DFT results

- Ni5AgSn2 (Amm2), at 5 GPa: PBEsol mean density of states in a window of roughly ±0.2 eV centred on E_F 0.576 states/eV per atom
- SnSi3C2Ge2 (P3m1): PBEsol mean density of states in a window of roughly ±0.2 eV centred on E_F 0.152 states/eV per atom